DFT results

Compound; Space group; Case; Theory; Remark; Result; experimental value
CaBeO2; P212121; -; r2SCAN; -; volume 10.1 Å³ per atom; -
epsilon1-Cu3Ge; -; (021) surface; r2SCAN; -; work function 4.60 eV; Cu3Ge (Pmmn): work function = 4.47 eV (epitaxial film on sapphire, average value, Kelvin probe force microscopy)
β-GdH2; -; neutral missing H atom (V_H); r2SCAN; -; "energy of a vacancy of the most electronegative element 1.29 eV; change of the net moment by a vacancy 0.92 μB"; -
Co3Ga6Al18F; P1; no spin; r2SCAN; -; formation energy -0.23 eV per atom; -
Co3Sn2; R-3m, rhombohedral; -; r2SCAN; -; volume 15.8 Å³ per atom; -
Co7Ga3; C2/m; interstitial F; r2SCAN; -; "volume that one added F atom takes up 15.3 Å³; change of the cell's net moment with one F atom added 0.45 μB"; -
Li3Mg5PbBi3; R3m, rhombohedral; -; r2SCAN; -; formation energy -0.44 eV per atom; -
Pb2SnO6; C2/c, monoclinic; -; HSE06; -; computed least direct gap 0.71 eV; -
Ca2NdTaO6; Pc; -; HSE06; 4f levels left out; computed band gap 5.97 eV; -
Mg2PdAl3; R-3m, rhombohedral; -; r2SCAN; -; formation energy -0.37 eV per atom; -
Sc5As2S; Pnma, orthorhombic; (011) surface; r2SCAN; on (011), with the saddle 0.28 eV below the gas; barrier to splitting gaseous H2 in r2SCAN 0 eV; -
stannite Cu2HgSiTe4; -; -; PBEsol; -; magnetic moment 0.00 μB per atom; -
Re2FeGe5; P-4n2, tetragonal; -; r2SCAN; -; volume 14.8 Å³ per atom; -
Zn16TiSi7O32; I-4, tetragonal; -; r2SCANh; -; computed band gap 4.43 eV; -
Ba6Ag5; C2/m, monoclinic; -; r2SCAN; -; formation energy -0.23 eV per atom; -
TiIrBe2; Fm-3m, cubic; -; r2SCAN; -; "density 9.47 g/cm³; energy above competing phases 135 meV/atom; cohesive energy 5.45 eV/atom; states at Fermi level 0.30 per eV per atom"; -